Computed values

When the reaction O-H* + GeCl4 → O-GeCl3* + HCl on methylated amorphous SiO2 (a model of SiOCH), with 2.8 Si-CH3 and 1.4 OH per nm² (1.45 nm² cell, gas at 10 Pa) is calculated with transition-state theory on optB88-vdW//r2SCAN+rVV10 (remark: r2SCAN+rVV10 missed its lab check on sticking probabilities; one patch of a glass that a learned potential made; the slab may have a lower form), the Arrhenius activation energy for reaction from the adsorbed state (250 °C) is 0.98 eV, the log10 of the rate constant from the adsorbed state in s⁻¹ at 250 °C is 1.9, the log10 of the back-reaction rate constant in s⁻¹ at 250 °C is 3.1 and the log10 of the reactive sticking coefficient at 250 °C is -9.0.